Simulation summary

Calculations on cleavage of the Si–O bond in Si(CH$_3$)(OH)$_2$-OH, a molecular model of low-k organosilicate glass, by aqueous HF (3 added explicit waters, c(etchant) = 1 mol/L, associative path instead of the lowest path located) with PBE0-D3(BJ)/SMD//B3LYP-D4 (remark: this method missed its lab check) yield a maximum Gibbs energy rise from the reactants or any minimum to a later transition state at 25 °C of 76.7 kJ/mol.
With scalar-relativistic LDA, we obtain for the fluorine–platinum neutral-atom pair in isolation (lowest electronic state found, relative to the separated-atom limit) (remark: not checked against measurements; lacks spin-orbit coupling, which matters here) an energy relative to the separated atoms at R = 0.8 Å of 182.5 eV, an energy relative to the separated atoms at R = 0.9 Å of 107.8 eV, an energy relative to the separated atoms at R = 1 Å of 63.00 eV, an energy relative to the separated atoms at R = 1.1 Å of 35.24 eV, an energy relative to the separated atoms at R = 1.2 Å of 18.06 eV and an energy relative to the separated atoms at R = 1.3 Å of 7.624 eV.